PBE run on Sc3Al2N5(100) slab (space group #12), 8.8 Å film finished: electron affinity = 4.7 eV